First-principles data

Calculations on CsPS3 [Immm] with AM05 yield a calculated E_gap of 1.99 eV. With HSE06+D3(BJ), we obtain for Va(Te)[0] (site 1 of 3) in Hf2TaSe3Te3 [P3m1, trigonal] (36-atom cell) a density of states within about 0.4 eV of the Fermi energy of 0.345 states/eV per atom. With DFT (r2SCAN), we obtain for PbSn5Se6 [C2/m, monoclinic] an enthalpy of formation of -0.45 eV/atom. Calculations on a neutral Mg vacancy in MgV2Ga4 [I4/mmm] (28-atom cell) with DFT (r2SCAN) yield a density of states within about 0.4 eV of the Fermi energy of 0.503 states/eV per atom.